DFT results

Q: What does PBE give for a (112̄0)-oriented surface of δ-tungsten mononitride (P6̄m2) (film thickness 11.5 Å)?
A: The surface energy is 1.65 J/m².

Q: What does PET-OMat-S+D3(BJ) (machine-learned potential) give for a sheet of arsenic telluride (C2/m) (2L)?
A: The cleavage energy is 0.58 J/m².

Task: estimate the HSE06@PBE result for the (001) surface of rock-salt AgBr (Fm-3m) (14.6 Å film).
Answer: electron affinity 4.32 eV
As measured, AgBr (Fm-3m) has an electron affinity of 3.5 eV (approximate value).

Q: What does r2SCAN give for Al substituting for Si (next to 3 C) in Si3C (R3m) (1 in 21)?
A: The density of states within about 0.4 eV of the Fermi level is 0.129 states/eV per atom.